compound, symmetry, method, remark, result
ZrTaIr₆, P4/mmm, DFT (PBEsol), without LO-TO splitting, maximum zone-center phonon frequency (no LO-TO splitting) 224 cm-1
ZnHg₃S₃Se, R3m, PET-OMAD-S (machine-learned potential), -, VRH shear modulus G 16.44 GPa; VRH Young's modulus 45.07 GPa; elastic constant C11 80.33 GPa; elastic constant C12 43.13 GPa; elastic constant C13 43.85 GPa; elastic constant C33 104.3 GPa